Calculated properties

Q: What does DFT (r2SCAN) give for a Zn atom (bonded to 4 O; to 5 O without the defect; 3.11 Å from the defect) at interstitial H (charge -1; as a hydroxyl; nearest metals In at 2.5 Å, In at 2.5 Å, In at 2.7 Å, Zn at 2.8 Å and In at 2.9 Å) in indium zinc oxide (amorphous, 1 In per 1 Zn) (remark: such values missed their lab check; a learned potential made the glass; it may ionize in a larger cell; metals trap two of the electrons, and in HSE06 such forms are almost never as stable as charge +1)?
A: The C_Q(⁶⁷Zn) is 20.4 MHz and the asymmetry parameter of the nuclear quadrupole interaction is 0.61.

Q: What does HSE06 on r2SCAN geometries give for a Zn atom (bonded to 4 O; 3.09 Å from the defect) at interstitial H (charge +1; as a hydroxyl; nearest metals Zn at 2.4 Å, Ga at 2.5 Å, Zn at 2.6 Å, Ga at 2.6 Å and Zn at 2.8 Å) in gallium zinc oxide (amorphous, 1 Ga per 5 Zn) (remark: such values missed their lab check; a learned potential made the glass)?
A: The C_Q(⁶⁷Zn) is -12.3 MHz.